Calculated properties

| Compound | Space group | System | Functional | Remark | Result |
|---|---|---|---|---|---|
| isolated neutral Br–Pt atom pair | - | projectile: Pt, target: Br at rest, energy: lab frame, scattering: classical, potential: repulsive part, state: lowest found | scalar-relativistic r²SCAN | not checked against measurements | nuclear stopping power per unit atomic number density at 344 eV 686 eV Å²; nuclear stopping power per unit atomic number density at 1032 eV 1370 eV Å²; nuclear stopping power per unit atomic number density at 3441 eV 2620 eV Å²; nuclear stopping power per unit atomic number density at 10324 eV 4330 eV Å² |
| amorphous Al₂O₃ surface with an F coverage of 7.2 nm⁻² | - | ligand transfer F* + Hacac → acac* + HF, which hands acac to a top Al atom (originally bonded to 2 O and 2 F), A = 1.11 nm² per surface cell | rev-vdW-DF2//r²SCAN+rVV10 | not checked against measurements; one patch of a glass that a learned potential made; the surface is metastable, as it has a lower form | adsorption energy of the unreacted molecule (negative = exothermic) -1.58 eV; reaction energy from the separated reactants to the separated products -0.45 eV; reaction energy before product desorption, relative to the separated reactants -0.34 eV; E_des(product) -0.10 eV; net reaction energy including product desorption, relative to the separated reactants, for the lowest-energy surface form found -0.60 eV |
| the gas-phase reaction W(OiPr)5 → W(OiPr)4 + OiPr | - | - | ωB97M-V//PBE0-D3(BJ) | not checked against measurements | ΔH_diss(298 K) of the bond 324.2 kJ/mol; reaction Gibbs energy, ΔrG, at T = 298 K and p = 1 bar 268 kJ/mol; reaction Gibbs energy, ΔrG, at T = 500 K and p = 1 bar 228 kJ/mol; reaction Gibbs energy, ΔrG, at T = 700 K and p = 1 bar 189 kJ/mol |
| lone silicon adatom on monolayer MoS₂ | - | - | GGA-PBEsol | not checked against measurements; functionals disagree on its spin | adsorption energy relative to the free atom (negative = bound) -1.775 eV |
| zinc-blende gallium(III) arsenide | - | Ge replacing As (GeAs), chemical potentials referenced to the elemental phases | rev-vdW-DF2 with HSE06 band edges | not checked against measurements | defect formation energy E^f for a mid-gap Fermi level 0.91 eV; ground-state defect charge for EF − EV = Eg/2 -1 e |
| molybdenum (Mo) | Im3̄m | vacancy-assisted diffusion of substitutional Zr on Mo sites, path: the lowest for long-range travel | r²SCAN | the same calculation in PBEsol missed its lab check | lowest principal value of the migration dipole tensor, P_saddle − ⟨P_ground⟩ with the ground state averaged over its orientations (positive when it dilates the lattice) -4.3 eV; intermediate principal component of the activation elastic dipole, saddle point minus orientation-averaged ground state (positive if it expands the crystal) 1.6 eV; largest principal value of the saddle-point elastic dipole tensor relative to the orientationally averaged ground-state dipole tensor (positive for lattice expansion) 3.3 eV |
| hydrogenated amorphous silicon carbonitride (SiCN:H) with 39% H (modelled as Si36N22C28H54) | - | reaction Si-N + HF → Si-F + H-N of one molecule with one Si-N bond, at one 1.72 Å bond picked as typical, with the attacked Si bonded to 3 N and 1 C, and the leaving N to 1 H and 2 Si at angles of 118° and 128° to the bond | rev-vdW-DF2 on r²SCAN+rVV10 geometries | not checked against measurements; the glass is a bond-switching model | energy of the pre-reaction complex relative to the gas-phase molecule and the bare glass -0.32 eV |
| β-Si₃N₄(0001) with mixed OH/NH termination (6.0 and 6.0 groups per nm², respectively) | - | (cyclopentadienyl)tris(dimethylamido)hafnium adsorbed, slab cell with a surface area of 1.50 nm² | r²SCAN+rVV10 | the slab has a lower form | d_min(H_mol–H_surf) 1.99 angstrom; Bader charge of the adsorbate 0.03 e |
| P on the Ni site at the Σ11 (113)[11̄0] symmetric tilt grain boundary in fluorite NiSi₂ | - | area per solute atom of 0.72 nm² | r²SCAN | not checked against measurements | E_seg at the most stable segregation site, relative to a substitutional site in bulk NiSi₂ (negative if bound) -1.52 eV |
| regular In–O bond near the interface between amorphous In₃GaZn₂O₈ and amorphous HfO₂ on top of it | - | 2.3 Å into the amorphous In3GaZn2O8 from interface 1, total charge 0, reaction: among the atoms of In-O + HF, a step that breaks O-H and forms O-H | HSE06 + transition-state theory with a kT/h prefactor | one path at one site in one model; a more direct path may be much lower; not checked against measurements | common logarithm of the forward rate coefficient in s⁻¹, with zero-point correction, at 125 °C -5.3; common logarithm of the forward rate coefficient in s⁻¹, with zero-point correction, at 400 °C 2.3; log10 of the reverse-reaction rate per second with zero-point vibrational energy correction, 125 °C 0.1; log10 of the reverse-reaction rate per second with zero-point vibrational energy correction, 400 °C 5.6 |
| gas-phase dissociative ionization e⁻ + ZnMe(vinyl) → Zn(vinyl) + CH3⁺ + 2 e⁻ | - | - | CCSD(T)//ωB97X-D3(BJ) | not checked against measurements | 0 K thermochemical limit for the reaction 13.07 eV |
| surface reaction SiCl₂* → SiCl* + Cl* on the Si-terminated PtSi(011) surface (axes b < a < c) | - | - | optB88-vdW//rev-vdW-DF2 | the same calculation in rev-vdW-DF2 missed its lab check | activation barrier relative to the adsorbed reactant 0.42 eV; TS energy vs. gas-phase reactant -1.69 eV |
| nitrided SiO2 on Si0.75Ge0.25(110) strained to Si | - | O atom (bonded to 2 Si at 1.62 to 1.66 Å with an angle of 135°; 0.2 Å into the amorphous SiO2 from the interface) in a stack | HSE06 ΔSCF | atoms' shifts narrowly missed their lab check; one small model of the interface | O 1s binding energy shift relative to the average inside the amorphous SiO₂ -0.97 eV |
| a 5-atom Au cluster on bare TiN(100) | - | unreacted with the surface | RPBE | the same calculation in r2SCAN+rVV10 missed its lab check; a larger cell may hold a lower, longer shape | energy of the heaped or upright form less the flat-lying form 0.70 eV |
| bare NiSi(010), in the setting Pnma, whose b is the shortest axis | - | C atom (in CH3; bonded to 3 H, and to Si of the surface; 1.5 Å above the adsorbate-free surface's top heavy atom) of reacted GaMe3 (split into CH3Ga (on Ni and Si) and 2 × CH3 (on Si)), coverage 0.89 per nm² | r²SCAN ΔSCF on r²SCAN+rVV10 geometries | not checked against measurements; the thin slab distorts; the surface is metastable, as it has a lower form; other products may be lower | work-function-corrected C 1s BE shift (adsorbate-free surface Φ added) relative to C coordinated to 3 H and one Ga in trimethylgallium (TMG) vapor -1.15 eV; initial-state part of the C 1s shift (relative to C bonded to 3 H and Ga in gaseous GaMe3, after adding the adsorbate-free surface's work function) 1.39 eV; final-state (screening) part of the C 1s shift (relative to C bonded to 3 H and Ga in gaseous GaMe3, after adding the adsorbate-free surface's work function) -2.54 eV |
| CO on α-quartz SiO₂(0001) with 9.7 geminal silanols per nm² | - | adsorbed without dissociation, 0.70/nm² | CCSD(T)-corrected RPA+rSE//r²SCAN+rVV10 | this method missed its lab check | adsorption energy, defined as E(adsorbate/surface) − E(surface) − E(free adsorbate) -0.13 eV |